| crystal | symmetry | case | theory | remark | log₁₀ ceq (dissolved Ar atoms per host atom, T = 100 °C) | log₁₀ ceq (dissolved Ar atoms per host atom, T = 400 °C) | log₁₀ ceq (dissolved Ar atoms per host atom, T = 800 °C) |
|---|---|---|---|---|---|---|---|
| IrSi | No. 62 | argon interstitial, p(Ar) = 1 bar, compound formation neglected | RPBE on rescaled r²SCAN geometries | not checked against measurements; the small cell strains the interstitial, raising its energy | -116.1 | -67.5 | -44.9 |